DFT results

compound & functional & remark & energy change for attachment to the step from the lower terrace, relative to the terrace site [eV] \\
\hline
lone rhodium adatom at a B step on Rh(111) whose edge has tin in every second site & GGA-PBEsol & the adatom is metastable, as it's lower once it enters or rearranges the surface; the added element's arrangement is assumed & -0.988 \\
single Cu adatom at an A-type step on Cu(111) with 50% Mg in the edge row, at every other site & GGA-PBEsol & the adatom is metastable, as it's lower once it enters or rearranges the surface; the added element's arrangement is assumed & -0.592 \\
isolated Ru adatom at the B-type step of Ru(0001), triangular microfacet, with every third step-edge site occupied by Mn & r²SCAN+rVV10 & the program warned about an electronic state; functionals disagree on its spin; the added element's arrangement is assumed & -0.623 \\
Mo adatom at a close-packed step on Mo(110) with Al at alternate step-edge sites & GGA-PBEsol & the adatom is metastable, as it's lower once it enters or rearranges the surface; the added element's arrangement is assumed & -0.710 \\
single Ir adatom at an A-type step on Ir(111) with 50% Ru in the edge row, at every other site & RPBE & the added element's arrangement is assumed & -1.304 \\